Mg2Hg2S2SeTe [Cm] by DFT-r2SCAN -> volume per atom 27.5 Å^3/atom
BaSrSe2O6 [R-3] by HISS -> volume per atom 17.8 Å^3/atom
aluminium niobate [Pnc2, #30], +1.6% [100] uniaxial strain by SevenNet-0 (machine-learned potential) -> volume per atom 10.6 Å^3/atom
strontium hexafluorogermanate [Fm-3m, #225], +1.2% isotropic strain within the (111) plane by DFT-HSE06 -> volume per atom 18.8 Å^3/atom